{"compound": "reconstructed NH2- and NH-terminated amorphous Si3N4 surface with 0.9 HCl/nm² added", "system": "recoil ejection of Cl from the surface, Cl atom 0.42 Å below the topmost atom, with 1 Cl-Si bond to the surface, 6.127 eV recoil along the outward surface normal, 1.16 nm² cell, 0 K, single trajectory", "method": "r²SCAN molecular dynamics", "remark": "the fragment may still share charge with the slab where its flight was stopped; a learned potential made the glass", "force pulling the Cl back (at 10.3 fs) [eV/Å]": 2.55, "force pulling the Cl back (at 19.3 fs) [eV/Å]": 2.25, "force pulling the Cl back (at 31.3 fs) [eV/Å]": 1.67, "force pulling the Cl back (at 44.8 fs) [eV/Å]": 1.15, "force pulling the Cl back (at 59.8 fs) [eV/Å]": 0.63}
{"compound": "surface obtained by adding 7.3 Cl atoms per nm² to bare Al(111)", "system": "recoil ejection of Cl from the surface, outermost Cl coordinated to 1 Al of the surface, one run after a 6.661 eV kick straight out along the normal, lateral cell area 0.83 nm², 0 K", "method": "r²SCAN molecular dynamics", "force pulling the Cl back (at 9.02 fs) [eV/Å]": 3.01, "force pulling the Cl back (at 19.54 fs) [eV/Å]": 2.69, "force pulling the Cl back (at 32.09 fs) [eV/Å]": 2.05, "force pulling the Cl back (at 44.57 fs) [eV/Å]": 1.29, "force pulling the Cl back (at 62.09 fs) [eV/Å]": 0.71, "force pulling the Cl back (at 78.56 fs) [eV/Å]": 0.42}